GW (G0W0@r2SCAN) run on AgGaSO [P1, triclinic], ordered P1 structure with 60% unlike-atom pairs (remark: doubtful: a label or description may not fit the structure that was computed) finished: photon energy at which the absorption coefficient reaches 10 μm⁻¹ = 3.673 eV, R(589 nm) = 17.17 %, refractive index n (λ = 589 nm) = 2.415, absorption index k at 589 nm = 0.002, refractive index n (λ = 193 nm) = 2.380, absorption index k at 193 nm = 1.134
DFT-HSE06 run on Na2TeF6 [P312, trigonal] finished: photon energy at which the absorption coefficient reaches 10 μm⁻¹ = 5.158 eV, R(589 nm) = 5.004 %, refractive index n (λ = 589 nm) = 1.576, absorption index k at 589 nm = 0.000, refractive index n (λ = 193 nm) = 2.102, absorption index k at 193 nm = 1.082
DFT-r2SCAN run on Cu2CdSiSe2Te2 [C2] finished: photon energy at which the absorption coefficient reaches 10 μm⁻¹ = 1.835 eV, R(589 nm) = 32.57 %, refractive index n (λ = 589 nm) = 3.448, absorption index k at 589 nm = 0.817, refractive index n (λ = 193 nm) = 1.898, absorption index k at 193 nm = 2.066
r2SCAN+D3(BJ) run on SnZr2S3Se3 [R3, rhombohedral] finished: photon energy at which the absorption coefficient reaches 10 μm⁻¹ = 1.417 eV, R(589 nm) = 31.81 %, refractive index n (λ = 589 nm) = 3.413, absorption index k at 589 nm = 0.740, refractive index n (λ = 193 nm) = 2.235, absorption index k at 193 nm = 2.202